Calculated properties

According to BEEF-vdW, the (100) surface of InGaN2 in Pmc21 (8.3 Å film) has an electron affinity (EA) of 4.92 eV.
In experiments on Al2O3 (amorphous), the electron affinity is 3 eV. According to PBEsol, theta-aluminum(III) oxide(100) surface (t_film = 11.5 Å) has an electron affinity (EA) of 2.58 eV.